RPBE predicts that a single Cl adatom on bare ZrN(100) (remark: the same calculation in r2SCAN+rVV10 missed its lab check on barriers; the program warned about an electronic state) has a hopping diffusion barrier in the easiest direction of 0.260 eV.
r2SCAN+rVV10 in VASP predicts that an isolated Re adatom on Al(111) (remark: this method missed its lab check on barriers; the adatom is metastable, as it's lower once it enters or rearranges the surface; functionals disagree on its spin) has a hopping diffusion barrier in the easiest direction of 0.293 eV.
PBEsol predicts that a lone W adatom on the Mo-alloyed Ta(110) surface, with Mo in 25% of top-layer sites (remark: not checked against measurements; the added element's arrangement is assumed) has a hopping diffusion barrier in the easiest direction of 1.332 eV and a barrier for exchange with a surface atom of 1.823 eV.
RPBE gives a Ti adatom on bare TaC(100) (remark: the same calculation in r2SCAN+rVV10 missed its lab check on barriers; functionals disagree on its spin) a hopping diffusion barrier in the easiest direction of 0.199 eV.
r2SCAN+rVV10 predicts that an isolated In adatom on W(211) (remark: this method missed its lab check on barriers; the slab's magnetism may be an artefact) has a hopping diffusion barrier in the easiest direction of 0.269 eV and a hopping diffusion barrier in the second easiest direction of 1.260 eV.
PBEsol predicts that an isolated Mo adatom on monolayer WSe2 under 1.5% biaxial tensile strain (remark: the same calculation in r2SCAN+rVV10 missed its lab check on barriers; a closer site of lower spin may have been missed) has a hopping diffusion barrier in the easiest direction of 0.223 eV.
RPBE predicts that a Ni adatom on bare RuO2(110) (remark: the same calculation in r2SCAN+rVV10 missed its lab check on barriers; the slab's magnetism may be an artefact) has a hopping diffusion barrier in the easiest direction of 0.373 eV and a hopping diffusion barrier in the second easiest direction of 1.304 eV.
r2SCAN+rVV10 predicts that an isolated Zn adatom on Pd(111) (remark: this method missed its lab check on barriers; the slab's magnetism may be an artefact) has a hopping diffusion barrier in the easiest direction of 0.131 eV.
r2SCAN+rVV10 predicts that a single Mg adatom on bare β-Mo2N(001) (remark: this method missed its lab check on barriers; the slab's magnetism may be an artefact) has a hopping diffusion barrier in the easiest direction of 0.435 eV.
PBEsol predicts that a Sn adatom on bare MgO(100) (remark: the same calculation in r2SCAN+rVV10 missed its lab check on barriers; assumes that the spin changes freely along the path) has a hopping diffusion barrier in the easiest direction of 0.561 eV.
rev-vdW-DF2 gives a single oxygen adatom supported on monolayer PtS2 in the 1T phase (remark: the same calculation in r2SCAN+rVV10 missed its lab check on barriers) a hopping diffusion barrier in the easiest direction of 2.270 eV.
PBEsol gives a single Mn adatom on monolayer MoTe2 (remark: the same calculation in r2SCAN+rVV10 missed its lab check on barriers; a closer site of lower spin may have been missed) a hopping diffusion barrier in the easiest direction of 0.324 eV.